Calculated properties

Task: estimate the r2SCAN+rVV10 result for MnCr2SnO6 (R3).
Answer: highest spin moment of any atom 4.255 μB

Q: What does DFT-PBEsol give for Hf2CSi (P63/mmc)?
A: The electronic DOS in a window of about ±0.4 eV centered on the Fermi energy is 0.339 states/eV per atom.

Q: What does TASK give for neutral oxygen at an interstitial site in ordered In0.875Ga0.125Se0.75S0.25 (Pm) (cell size N_atoms = 32)?
A: The calculated maximum bandgap in the neighbourhood of the Fermi energy is 1.825 eV and the calculated E_gap (HOMO-LUMO) is 1.825 eV.

Q: What does DFT-PBEsol give for the (11-20) surface of SrGa2Si2 (P-3m1) (6.3 Å film)?
A: The electronic DOS in a window of about ±0.2 eV centered on the Fermi energy is 0.301 states/eV per atom.

Q: What does PET-MAD-S 1.6 (machine-learned potential) give for gold-site indium in AuAg3 (I4/mmm) (1 out of 8)?
A: The ΔE_sub is 0.07 eV.

Q: What does DFT-PBEsol give for the Fr2NaAlCl6 (1 1 0) surface (Fm-3m) (10.9 Å thin film)?
A: The surface energy σ is 0.23 J/m2.

Q: What does DFT-PBEsol give for the AgHg2InS4 (0 1 0) surface (Cm) (10.3 Å thin film)?
A: The surface energy σ is 0.28 J/m2.

Task: estimate the SOGGA result for the ordered Cd0.5Zn0.5Se (11-20) surface (R3m) (10.3 Å thin film) (remark: doubtful: it includes the strain energy of another functional's geometry).
Answer: surface energy σ 0.33 J/m2